Calculated properties

According to rVV10, Bi3SbP4S4 (P1) has a bulk elastic modulus of 22 GPa. According to HSE06, tantala (Ta2O5) (C2/m) has a bulk elastic modulus of 73 GPa. At the PBEsol level, InBP2 (P3m1) shows a bulk elastic modulus of 88 GPa. At the EAM (force field) level, FeNi2Pt4 (Immm) shows a bulk elastic modulus of 225 GPa.